Computed values

Crystal; Symmetry; Case; Theory; ²⁷Al nuclear quadrupole coupling constant (NQCC) [MHz]; Local spin population from Voronoi analysis [electrons]
wurtzite AlN; P63mc; substitutional Zn impurity at the Al site, charge +1, spin 1, about Cs symmetry, nucleus: Al with 4 N at 1.87 to 1.93 Å, 1.93 Å from the atom with the most spin; r²SCAN on HSE06 geometries; 6.13; 0.000